Computed values

[DFT (r2SCAN)] hexagonal Ru (P63/mmc), Ge replacing Ru at the I2 fault, (0001) plane, (remark: this method missed its lab check; the reference site may not be converged): change in the fault energy per 1% of sites (estimated for a dilute random solution) = -30.9 mJ/m²
[DFT (r2SCAN)] cubic Cu (Fm-3m), Mo_Cu at the (111) intrinsic stacking fault (remark: this method missed its lab check): change in the fault energy per 1% of sites (estimated for a dilute random solution) = 3.0 mJ/m²
[DFT (r2SCAN)] hexagonal Ti (P63/mmc), V replacing Ti at the I2 fault, (0001) plane, (remark: this method missed its lab check; an electronic state is unsure; this method probably overstates the magnetism): change in the fault energy per 1% of sites (estimated for a dilute random solution) = -13.7 mJ/m²
[DFT (r2SCAN)] hexagonal Re (P63/mmc), Cu replacing Re at the I2 fault, (0001) plane, (remark: this method missed its lab check): change in the fault energy per 1% of sites (estimated for a dilute random solution) = 12.9 mJ/m²
[DFT (r2SCAN)] cubic Rh (Fm-3m), Ni substituting for Rh at the (111) coherent twin boundary (remark: this method missed its lab check): change in the fault energy per 1% of sites (estimated for a dilute random solution) = -1.8 mJ/m²
[r2SCAN (VASP)] cubic Al (Fm-3m), Ti substituting for Al at the (111) coherent twin boundary (remark: this method missed its lab check; the reference site may not be converged; no larger than its uncertainty): change in the fault energy per 1% of sites (estimated for a dilute random solution) = 5.0 mJ/m²
[DFT (r2SCAN)] Ir (Fm-3m), Bi on Ir's site at the coherent twin boundary on (111) (remark: this method missed its lab check): change in the fault energy per 1% of sites (estimated for a dilute random solution) = -6.2 mJ/m²
[DFT (r2SCAN)] hexagonal Zr (P63/mmc), In replacing Zr at the I2 fault, (0001) plane, (remark: this method missed its lab check): change in the fault energy per 1% of sites (estimated for a dilute random solution) = -17.5 mJ/m²